Computed values

Within HSE06, Ti2Ni4InGa (space group P4/mmm) (remark: doubtful: it relaxed to a cell whose proportions differ from the given one's by over 8%) is found to have a lowest optical phonon at the zone centre (negative if imaginary) of 55.74 cm⁻¹. Within SevenNet-0 (machine-learned potential), SrBF5 (space group Pmn21) is found to have a lowest optical phonon at the zone centre (negative if imaginary) of 42.45 cm⁻¹. Within optB88-vdW, Rb₂CaMgBi₂ (space group No. 115) is found to have a lowest optical phonon at the zone centre (negative if imaginary) of 51.69 cm⁻¹. In₂AlP₂As (space group No. 139) was studied in PET-OMAD-S (machine-learned potential), where its lowest optical phonon at the zone centre (negative if imaginary) equals 40.60 cm⁻¹. Within LDA, Ir₃Ge (space group No. 225) is found to have a lowest optical phonon at the zone centre (negative if imaginary) of -88.79 cm⁻¹. Within PBEsol, CaY2GaO (space group P4/mmm) is found to have a lowest optical phonon at the zone centre (negative if imaginary) of 104.9 cm⁻¹. Within PET-OMat-S (machine-learned potential), Be₈Ta₃Ti (space group No. 69) is found to have a lowest optical phonon at the zone centre (negative if imaginary) of 32.22 cm⁻¹. Within PBEsol, Be₂Zn₂S₃Se (space group No. 156) is found to have a lowest optical phonon at the zone centre (negative if imaginary) of 53.96 cm⁻¹, a mean electronic relative permittivity of 6.015, a long-wavelength refractive index (mean over directions) of 2.453 and a birefringence (extraordinary less ordinary index) of 0.043. Pb₄CdS₂Se₃ (space group No. 166) was studied in PBEsol, where its lowest optical phonon at the zone centre (negative if imaginary) equals 35.05 cm⁻¹. Within PBEsol, Zn₂ScPN₄ (space group No. 82) is found to have a lowest optical phonon at the zone centre (negative if imaginary) of 161.4 cm⁻¹, a mean electronic relative permittivity of 6.163, a long-wavelength refractive index (mean over directions) of 2.482 and a birefringence (extraordinary less ordinary index) of 0.030. Within PET-MAD-S 1.6 (machine-learned potential), LiAg₂SbCl₆ (space group No. 146) is found to have a lowest optical phonon at the zone centre (negative if imaginary) of 26.17 cm⁻¹. Hf5Fe4Al (space group P4/mmm) was studied in MACE-MPA-0 (machine-learned potential), where its lowest optical phonon at the zone centre (negative if imaginary) equals 41.46 cm⁻¹.